| Formula | Symmetry | Case | Method | Result |
|---|---|---|---|---|
| vanadium | #223 | - | BEEF-vdW | DOS within ~0.2 eV of EF 1.410 states/eV per atom |
| VRh | #65 | - | AM05 | DOS within ~0.2 eV of EF 0.829 states/eV per atom; average electron speed at the Fermi level 2.739 10⁵ m/s |
| LaMo2Si2C | P4/mmm | - | PBEsol+SOC | DOS within ~0.2 eV of EF 0.508 states/eV per atom |
| Ba2ZnCu | #123 | on the lattice of Ba2AuCu | MS1 | DOS within ~0.2 eV of EF 1.096 states/eV per atom |